Calculated properties

* GeMgSeTe [P-6m2]: MACE-MPA-0 (machine-learned potential) (remark: doubtful: it includes the strain energy of another functional's geometry) enthalpy of formation -0.45 eV/atom
* GeTaCSn [Pmm2, no. 25]: DFT-r2SCAN (remark: doubtful: it includes the strain energy of another functional's geometry) enthalpy of formation 0.54 eV/atom
* Pb3SnF10 [Pmmm, no. 47]: DFT (LDA) (remark: doubtful: it includes the strain energy of another functional's geometry) enthalpy of formation -2.46 eV/atom
* ordered Sn0.5Ge0.5 [Pmma, no. 51]: SevenNet-l3i5 (machine-learned potential) enthalpy of formation 0.03 eV/atom